DFT results

A (1 1 0) slab of W8Mo (I4/mmm) (20.0 Å film) was studied in HSE06, where its work function equals 4.95 eV. The (110) surface of Cs3Te2Se2 (P-1) (4.4 Å film) was studied in PBEsol, where its work function equals 3.93 eV. Within PBEsol, the (110) surface of PdHg (P213) (11.0 Å film) is found to have a work function of 4.65 eV. Within PBEsol+SOC, the (100) surface of PrCoGe3 (I4mm) (4.2 Å film) (remark: doubtful) is found to have a work function of 4.35 eV. A (1 0 0) slab of La5PAs4 (Immm) (6.5 Å film) was studied in LDA, where its work function equals 3.46 eV. A (11-20) slab of CoNiSn4 (R-3m) (4.3 Å film) was studied in PBEsol, where its work function equals 4.40 eV. The (100) surface of Zn2ZrGe2 (Cmcm) (7.6 Å film) was studied in r2SCAN+D3(BJ)-ATM, where its work function equals 4.57 eV. Within PBEsol, a (100) slab of Ca2AgIn (about 10 Å thick ({110} on the underlying cubic axes)) is found to have a work function of 3.14 eV. A (1 0 0) slab of IrCu (C2/m) (17.1 Å film) was studied in r2SCAN+SOC, where its work function equals 5.19 eV. A (0001) slab of TiZn3 (about 8 Å thick, with Cd for the outermost Zn) was studied in PBEsol, where its work function equals 4.21 eV. Within HISS, the (10-11) surface of Rh3Al4 (R-3m) (10.7 Å film) is found to have a work function of 4.14 eV. Within r2SCAN, the (11-20) surface of BaZrNb2O8 (P-3m1) (8.8 Å film) is found to have a work function of 5.17 eV.